At the MACE-MPA-0 (machine-learned potential) level, a neutral Nd vacancy in NdB6 (Pm-3m) (28-atom cell, B-rich) shows an energy of formation of 0.61 eV.
According to PET-MAD-S 1.6+D3(BJ) (machine-learned potential), a neutral titanium vacancy (V_Ti) in B2 TiZn (32-atom simulation cell, Zn-rich chemical potentials) has an energy of formation of 1.35 eV.
At the vdW-DF-C09 level, a neutral chromium vacancy (V_Cr) in a sheet of CrOCl (chromium(III) oxychloride) (24-atom simulation cell, with respect to the elemental phases) (remark: doubtful: it includes the strain energy of another functional's geometry) shows an energy of formation of 2.90 eV.
At the DFT (PBEsol) level, a neutral O interstitial in Cr2Se3 (R-3) (30-atom cell, Se-rich) shows an energy of formation of -0.53 eV.
At the vdW-DF-C09 level, a neutral Si-on-Sn antisite in SnSi3Ge4 (Amm2) (under -2% of biaxial strain in the (001) plane, 32-atom cell, from the pure elements) (remark: doubtful: it includes the strain energy of another functional's geometry) shows an energy of formation of -0.42 eV.
At the PBE+D3(BJ) level, a neutral sulfur vacancy (V_S) in Ga₄SSe₃ (P3m1) (32-atom simulation cell, with respect to the elemental phases) shows an energy of formation of 3.31 eV.
At the DFT (PBE) level, neutral antisite gallium on the aluminum sublattice (Ga_Al) (site 1 of 3) in AlAsGaN (P3m1) (36-atom simulation cell, with respect to the elemental phases) shows an energy of formation of 0.52 eV.
At the optB88-vdW level, a neutral oxygen vacancy (V_O) (next to 1 Nb and 2 Sb) in NbO₅Sb (Cc) (28-atom simulation cell, with respect to the elemental phases) (remark: doubtful: it includes the strain energy of another functional's geometry) shows an energy of formation of 3.24 eV.
At the DFT (LDA) level, a neutral O vacancy (3-fold site) in HfO2 (Pca21) (24-atom cell, Hf-rich) (remark: doubtful: it includes the strain energy of another functional's geometry) shows an energy of formation of 1.27 eV.
According to PBE+D4, a neutral Al-on-Sb antisite in GaAl2As2Sb (P3m1) (24-atom cell, from the pure elements) (remark: doubtful: it includes the strain energy of another functional's geometry) has an energy of formation of 1.97 eV.
According to MACE-MPA-0 (machine-learned potential), a neutral strontium vacancy (V_Sr) in intermetallic SrAl₄ (I4/mmm) (25-atom simulation cell, Sr-rich chemical potentials) has an energy of formation of 2.83 eV.
At the PET-OMat-S (machine-learned potential) level, a neutral Sb-on-As antisite (site 2 of 4) in Ga7PAs4Sb2 (Cm) (42-atom cell, from the pure elements) shows an energy of formation of 0.44 eV.
According to DFT (LDA), a neutral oxygen vacancy (V_O) (site 3 of 5) in coesite (silica) (C2/c) (24-atom simulation cell, O-rich chemical potentials) (remark: doubtful: it includes the strain energy of another functional's geometry) has an energy of formation of 6.26 eV.
At the DFT (r2SCAN) level, a neutral sulfur vacancy (V_S) (site 2 of 4) in NbW₃S₈ (niobium tungsten sulfide) (Pmm2) (24-atom simulation cell, with respect to the elemental phases) (remark: doubtful: it includes the strain energy of another functional's geometry) shows an energy of formation of 2.52 eV.
At the DFT (PBEsol) level, neutral antisite gallium on the aluminum sublattice (Ga_Al) (site 2 of 5) in GaAl₅As₆ (gallium aluminum arsenide) (Cm) (36-atom simulation cell, with respect to the elemental phases) (remark: doubtful: it includes the strain energy of another functional's geometry) shows an energy of formation of 0.27 eV.
According to DFT (r2SCAN), the neutral hydrogen interstitial (Hᵢ) in MgO (magnesium oxide) (32-atom simulation cell, Mg-rich chemical potentials) (remark: doubtful: it includes the strain energy of another functional's geometry) has an energy of formation of 3.82 eV.
At the PET-OMat-S (machine-learned potential) level, a neutral arsenic vacancy (V_As) (site 1 of 2) in Al₄As₃Sb (P4̄2m) (in-plane strain: +1.5% biaxial, plane: (001), cell size: 64 atoms, μ_i = μ_i(pure element)) shows an energy of formation of 3.50 eV.
According to DFT (r2SCAN), a neutral O vacancy in ferroelectric LiTaO3 (R3c) (40-atom cell, from the pure elements) (remark: doubtful: it includes the strain energy of another functional's geometry) has an energy of formation of 6.96 eV.
At the RPBE level, neutral antisite cadmium on the magnesium sublattice (Cd_Mg) (site 2 of 3) in Mg₅CdO₆ (magnesium cadmium oxide) (C2/m) (36-atom simulation cell, with respect to the elemental phases) (remark: doubtful: it includes the strain energy of another functional's geometry) shows an energy of formation of 3.91 eV.
According to rVV10, a neutral selenium vacancy (V_Se) (site 3 of 7) in MoSe₇TeW₃ (Cm) (24-atom simulation cell, with respect to the elemental phases) has an energy of formation of 3.05 eV.
At the SevenNet-0 (machine-learned potential) level, a neutral oxygen vacancy (V_O) (site 2 of 3) in GeO₈Si₃ (Cmmm) (24-atom simulation cell, with respect to the elemental phases) shows an energy of formation of 5.60 eV.
At the DFT (PBE) level, the neutral hydrogen interstitial (Hᵢ) in intermetallic WAl₁₂ (Im3̄) (26-atom simulation cell, Al-rich chemical potentials) (remark: doubtful: it includes the strain energy of another functional's geometry) shows an energy of formation of 0.41 eV.
According to DFT (PBE), a neutral silicon self-interstitial (Siᵢ) in GeO₆Si₂ (C2) (36-atom simulation cell, with respect to the elemental phases) (remark: doubtful: it includes the strain energy of another functional's geometry) has an energy of formation of 2.27 eV.
According to DFT (PBE), a neutral zirconium vacancy (V_Zr) (site 4 of 4) in CN₇Zr₈ (P1̄) (32-atom simulation cell, with respect to the elemental phases) has an energy of formation of 3.09 eV.